ZrNbCAs (P-3m1), ordered P-3m1 structure with 10% unlike-atom pairs
functional: PET-MAD-S 1.6 (machine-learned potential)
mean atomic volume: 15.4 Å3/atom